DFT results

bare Co(0001), surface Co atom (bonded to 9 Co, and to Cl and W of the adsorbate; 0.1 Å above the adsorbate-free surface's top heavy atom; one of 2 alike) beside reacted WOCl4 (split into Cl3OW (on Co) and Cl (on Co)), coverage 1.19 per nm²
functional: r²SCAN ΔSCF on r²SCAN+rVV10 geometries
remark: its lab check passed, but had no case like this; its calibration, in a metal, may not carry over; other products may be lower; about the mean of a spin-split line
Co 2p3/2 BE (vs. E_F, one-point calibration to experiment): 778.22 eV